Within r²SCAN, an O atom (bonded to 2 In and 1 Zn; 3.83 Å from the defect) at interstitial H (charge -1; as a hydroxyl; nearest metals Zn at 2.4 Å, Zn at 2.4 Å, Ga at 2.7 Å, In at 3.0 Å and Zn at 3.4 Å) in amorphous InGaZnO4 of low density (5.24 g/cm³) (remark: such values missed their lab check; a learned potential made the glass; metals trap two of the electrons, and in HSE06 such forms are almost never as stable as charge +1; includes a lasting rearrangement of the glass) is found to have a ¹⁷O C_Q of 4.38 MHz and an EFG tensor asymmetry of 0.47.